DFT results

α-cristobalite SiO2(101) with 4.9 single silanols per nm², band of the O-H stretch of hydrogen-bonded OH bonded to Hf (one mode per cell) at the reacting site after the step O-Hf(C5H5)2Cl* + H2O → O-Hf(C5H5)2(OH)* + HCl (earlier: HfCp2Cl2 binds at O-H and loses Cl as HCl), 1.6 nm² cell / PBEsol (remark: such values missed their lab check in r2SCAN+rVV10; another conformer than in r2SCAN+rVV10; the product may have lower forms) / harmonic wavenumber 3546 cm-1